| compound | space group | case | theory | calculated energy gap [eV] |
|---|---|---|---|---|
| Cs$_2$BiF$_6$(10$\bar{1}$0) surface | No. 164 | thickness t = 16.8 Å | r2SCAN+SOC | 0.0 |
| TiMoAl2 | Imm2 | (010) surface, 6.3 Å film | DFT (PBEsol) | 0.0 |
| Sb2AsSe2 | C2/m | sheet, 2 layers | PBEsol+D3(BJ) | 0.4 |
| NaLiInGaS4 | I-4 | - | DFT (PBEsol) | 2.5 |
| Cu$_2$O$_3$(1 1 0) surface | No. 43 | thickness t = 3.7 Å | hybrid DFT (HSE06) | 1.3 |
| CaAuInGa(1 1 0) surface | No. 36 | thickness t = 8.3 Å | DFT (r2SCAN) | 0.0 |
| Sc$_5$RuPd$_4$(1 1 0) surface | No. 123 | thickness t = 6.9 Å | hybrid DFT (HSE06) | 0.0 |
| Al$_3$PAs$_2$(1 0 0) surface | No. 119 | thickness t = 7.9 Å | DFT (PBEsol) | 1.1 |